When a Ga_{In}× center in tetragonal In2GaP3 in I-4m2 (biaxially strained by -1% in the (001) plane (ordered-cell indices), supercell of 30 atoms, chemical potentials of the pure elements) is calculated with PBEsol, the defect formation energy is -0.40 eV. When the orthorhombic In2GaSb3(010) surface in Imm2 (thickness t = 20.3 Å) is calculated with PBEsol, the surface energy is 0.47 J/m2. We ran PET-MAD-S 1.6 (machine-learned potential) on a Ga_{Cd} center in hcp Cd (sublattice concentration 1/36) and found that its substitution energy is 0.43 eV. When a two-dimensional structure of Hf4Zr2Se11S is calculated with PBE, the ionization energy is 5.54 eV.